Calculated properties

Al2Y6O (Fm-3m, cubic) by DFT (r2SCAN) → Y root mean square displacement (1D RMSD) at 0 K 0.044 Å, Al root mean square displacement (1D RMSD) at 0 K 0.059 Å, O root mean square displacement (1D RMSD) at 0 K 0.060 Å
W2Ag2O7 (P-1, triclinic), at 300 K by DFT (r2SCAN) → cubic force at classical thermal amplitudes (% of harmonic) 15, percentage of the inverse lifetime of heat-carrying phonons due to four-phonon collisions 19, wave-like tunneling share of κ_L in percent 28
PtSrSbO6 (P312, trigonal), at 600 K by DFT (r2SCAN) (remark: metallic, and in good metals electrons carry most of the heat; the lattice part leaves out scattering by electrons, so may be too high) → lattice thermal conductivity along the a axis 3.3 W/m-K, κ_ph ∥ b 3.3 W/m-K, lattice thermal conductivity along [001] 1.6 W/m-K
BaCo2(PO4)2 (R-3), at 300 K by r²SCAN+U → median velocity of phonons carrying heat along the best-conducting direction 2.2 km/s, κ-weighted median phonon lifetime for transport along the most conductive direction 6.1 ps
Cu2Ba4O7 (P2_1/c, monoclinic), at 600 K by DFT (r2SCAN) → lattice thermal conductivity along the a axis 2.1 W/m-K, κ_ph ∥ b 1.9 W/m-K, lattice thermal conductivity along [001] 2.0 W/m-K
Ba2BiCmO6 (P2_1/c, monoclinic) by DFT (r2SCAN) → averaged Ba self-IFC 82 N/m, averaged Bi self-IFC 444 N/m, average on-site force constant of Cm 233 N/m, averaged O self-IFC 124 N/m
In2Bi4S9 (P-3c1, trigonal), p-type transport by r²SCAN + SOC (remark: The undoped crystal's own electrons and holes change the coefficient by 10 μV/K or more up to 10¹⁸ per cm³ at 600 K and up to 10¹⁹ at 900 K, and the second set's often at heavier doping and lower temperature too. Those values hang on the gap, and on giving electrons and holes the same relaxation time. r2SCAN usually makes a gap too narrow. HSE06 gives these bands a gap of 0.86 eV) → absolute Seebeck coefficient S(T = 600 K) at doping level N = 1e+18 cm⁻³ 526 uV/K, absolute Seebeck coefficient S(T = 600 K) at doping level N = 1e+19 cm⁻³ 346 uV/K, absolute Seebeck coefficient S(T = 600 K) at doping level N = 1e+20 cm⁻³ 163 uV/K, absolute Seebeck coefficient S(T = 600 K) at doping level N = 1e+21 cm⁻³ 45 uV/K
Sr4Se3S (R-3m, rhombohedral), at 600 K by r²SCAN+rVV10 → median mean free path of heat carriers 15 nm, κ-weighted median phonon speed 2.2 km/s, median phonon lifetime (heat-carrying modes) 7.1 ps
ZnBa2AsN (P2_1/m, monoclinic) by r²SCAN+rVV10 → vibrational Helmholtz free energy at 50 K 29 meV/atom, vibrational Helmholtz free energy at 100 K 24 meV/atom, vibrational Helmholtz free energy at 200 K 1 meV/atom, vibrational Helmholtz free energy at 298 K -33 meV/atom, vibrational Helmholtz free energy at 600 K -179 meV/atom, vibrational Helmholtz free energy at 1000 K -433 meV/atom
TaSrAsO6 (P312, trigonal), electrons as charge carriers by HSE06 + SOC → absolute Seebeck coefficient S(T = 600 K) at doping level N = 1e+18 cm⁻³ -546 uV/K, absolute Seebeck coefficient S(T = 600 K) at doping level N = 1e+19 cm⁻³ -349 uV/K, absolute Seebeck coefficient S(T = 600 K) at doping level N = 1e+20 cm⁻³ -167 uV/K, absolute Seebeck coefficient S(T = 600 K) at doping level N = 1e+21 cm⁻³ -53 uV/K
MoAl2Sr3O9 (P-3m1, trigonal) by r²SCAN + SOC → a-axis electrical conductivity per relaxation time σ/τ of the undoped material at 900 K 0.00069 ×10¹⁸ per Ω m s, intrinsic σ/τ along c at 900 K 0.00017 ×10¹⁸ per Ω m s
ZnCd2O3 (Imm2, orthorhombic) by DFT (r2SCAN) → mean vibrational wavenumber of the Cd sublattice 119 cm^-1, mean vibrational wavenumber of the Zn sublattice 177 cm^-1, mean vibrational wavenumber of the O sublattice 408 cm^-1
TiBa2S4 (P2_1/m, monoclinic), p-type transport by r²SCAN + SOC → absolute Seebeck coefficient S(T = 300 K) at doping level N = 1e+18 cm⁻³ 644 uV/K, absolute Seebeck coefficient S(T = 300 K) at doping level N = 1e+19 cm⁻³ 446 uV/K, absolute Seebeck coefficient S(T = 300 K) at doping level N = 1e+20 cm⁻³ 252 uV/K, absolute Seebeck coefficient S(T = 300 K) at doping level N = 1e+21 cm⁻³ 78 uV/K
ZrSe3 (P2_1/m, monoclinic) by r²SCAN + SOC (remark: The undoped crystal's own electrons and holes change the coefficient by 10 μV/K or more up to 10¹⁸ per cm³ at 600 K and up to 10¹⁹ at 900 K, and the second set's often at heavier doping and lower temperature too. Those values, of which some even have their sign reversed, hang on the gap, and on giving electrons and holes the same relaxation time. r2SCAN usually makes a gap too narrow. HSE06 gives these bands a gap of 0.93 eV) → intrinsic carrier concentration n_i at T = 300 K 7.9e+14 cm^-3, intrinsic carrier concentration n_i at T = 600 K 5.7e+17 cm^-3, intrinsic carrier concentration n_i at T = 900 K 6.6e+18 cm^-3
Cd2TeS (I-42d, tetragonal) by r²SCAN and r²SCAN+rVV10 → maximum polar-mode LO frequency ω_LO 288 cm^-1
Mn5Ba6O16 (Cmce, orthorhombic) by r²SCAN+U and HSE06 → static ε_r 18.8